Simulation summary

## TiNbC (R3m, No. 160)
HSE results
calculated band gap: 0.00 eV

## Sc₃Pt₂Sn₃ (P6̄2m, No. 189)
PET-OMat-S (machine-learned potential) results
formation energy: -0.91 eV per atom

## Zr₂Sn₃S₁₀ (P3̄m1, No. 164), Sn-site In (site 2 of 2), 1 in 9
r2SCAN+D3(BJ) results
lattice constant a: 3.665 Å
lattice constant c: 29.41 Å
mean distance from the doped site to its 6 nearest neighbours: 2.615 Å
change in volume per atom: -0.284 %

## TiMo₂S₆ (Cm, No. 8), sheet, 1 layer
HISS results
calculated band gap: 0.73 eV

## Cu₂AlTeSe₂ (Cm, No. 8), Te-site N, 1 in 6
GGA-PBEsol results
density of states within about 0.4 eV of the Fermi level: 0.538 states/eV per atom

## Hf₃RhS₆ (R3̄, No. 148)
HSE03 results
calculated band gap: 0.00 eV

## CaFeO₃ (Pnma, No. 62), (100) surface plane, 5.3 Å film
r2SCAN+SOC results
ionization energy: 6.10 eV

## Ir₄Rh₄Ni, (110) film, about 11 Å thick (on the ordered crystal's own axes)
GGA-PBEsol results
work function: 5.34 eV